Calculated properties

crystal  case  theory  remark  harmonic wavenumber [1/cm]
α-cristobalite SiO2(101) with a single-silanol density of 4.9 nm⁻²  band of the umbrella of CH3 bonded to O (one mode per cell) at the reacting site after the step O-H* + SiMe3(OMe) → O-SiMe2(OMe)* + CH4, cell area 1.6 nm²  DFT-PBEsol  such values missed their lab check in r2SCAN+rVV10; the product may have lower forms  1407